{"compound": "La2AuAl7", "space_group": "P-4m2, tetragonal", "method": "r2SCAN", "formation energy [eV/atom]": -0.52}
{"compound": "Li5MnH8", "space_group": "Cmmm, orthorhombic", "method": "r2SCAN", "formation energy [eV/atom]": -0.32}
{"compound": "La2IrO5", "space_group": "I4/m, tetragonal", "method": "r2SCAN", "formation energy [eV/atom]": -2.67}
{"compound": "CoInSn3", "space_group": "C2/m, monoclinic", "method": "r2SCAN", "formation energy [eV/atom]": 0.13}
{"compound": "Ca2Y3Se6", "space_group": "C2/m, monoclinic", "method": "r²SCAN+rVV10", "formation energy [eV/atom]": -2.23}
{"compound": "Sc5Si2As", "space_group": "I4/mcm, tetragonal", "method": "r2SCAN", "formation energy [eV/atom]": -0.89}
{"compound": "Ba3PtSb2", "space_group": "Pnma, orthorhombic", "method": "r²SCAN+rVV10", "formation energy [eV/atom]": -1.18}
{"compound": "CsAg2F6", "space_group": "R-3, rhombohedral", "method": "r2SCAN", "formation energy [eV/atom]": -1.72}